First-principles data

With r2SCAN+rVV10, we obtain for C23H13NO2 [P21/m, #11] a valence-band separation E_v1 − E_v2 of 0.00 eV. Calculations on La3BiTe6 [Cmc21, #36] with r2SCAN+rVV10 yield a 5d orbital population per La atom (occupied states) of 1.9, a 4f orbital population per La atom (occupied states) of 0.2, a La 4f-band center vs. VBM (occupied states) of -1.14 eV, a 6s orbital population per Bi atom (occupied states) of 1.9, a Bi 6s-band center vs. VBM (occupied states) of -10.96 eV and a 6p orbital population per Bi atom (occupied states) of 2.6. Calculations on Ba8As5F [I-4, #82] with r2SCAN+rVV10 yield a first-neighbor distance r(Ba–F) of 3.16 Å and a first-neighbor distance r(Ba–As) of 3.19 Å. With DFT (r2SCAN), we obtain for MgFeRhIr [F-43m] a 3d orbital population per Fe atom (occupied states) of 6.4, a band center ε_3d − E_F of occupied Fe states of -3.54 eV, a 4d orbital population per Rh atom (occupied states) of 8.6, a band center ε_4d − E_F of occupied Rh states of -2.36 eV, a 5d orbital population per Ir atom (occupied states) of 8.4 and a band center ε_5d − E_F of occupied Ir states of -2.48 eV.